baddeleyite (zirconia), C_O–Y_Zr center, charge 0, spin 1/2, on the O site with 3 Zr at a mean 2.09 Å, about C1 symmetry, nucleus: Zr with 7 O at 2.04 to 2.28 Å, 3.17 Å from the atom with the most spin | HSE06 (remark: the isotropic part lacks core polarization) | ⁹¹Zr anisotropic hyperfine coupling constant b (A∥ = a + 2b): -2.00 MHz